First-principles data

PBEsol gives a neutral tantalum interstitial in Ta$_2$YLaO$_8$ [P2] (vs. pure elements, 24 atoms/cell) an E$_{form}$ of 4.4 eV.

SevenNet-0 (machine-learned potential) gives a neutral phosphorus monovacancy in zinc-blende indium(III) phosphide (32-atom simulation cell, In-rich chemical potentials) an E$_{form}$ of 1.3 eV.

r2SCAN gives a neutral nickel monovacancy in L12-ordered Ni$_3$Co (32-atom simulation cell, Ni-rich chemical potentials) (remark: doubtful: the cells may be in different spin or electronic states, so their differences needn't come from the stated change) an E$_{form}$ of 1.2 eV.

MACE-MPA-0+D3(BJ) (machine-learned potential) gives a neutral titanium monovacancy in rutile titania [P4$_2$/mnm] (24-atom simulation cell, O-rich chemical potentials) an E$_{form}$ of 5.2 eV.